First-principles data

According to r2SCAN ΔSCF on r2SCAN+rVV10 geometries, a surface Ta atom (bonded to 5 N, and to Cl of the adsorbate; 0.5 Å below the adsorbate-free surface's top heavy atom; one of 3 alike) beside reacted PCl3 (split into P (on N and Ta) and 3 × Cl (on Ta)) on uncovered, distorted (100) face of TaN in its cubic phase (adsorbed at a surface density of 0.65 × 10¹⁴ per cm²) (remark: its lab check passed, but had no case like this; the thin slab distorts; the surface is metastable, as it has a lower form; the slab is probably too thin, so it may be 0.4 eV off; other products may be lower) has a Ta 4f7/2 binding energy shift relative to the substrate peak of 0.12 eV, a Ta 4f7/2 core-level shift excluding final-state screening, relative to the same line of the substrate of 0.05 eV and a Ta 4f7/2 core-level shift from the substrate line (final-state part only) of 0.07 eV.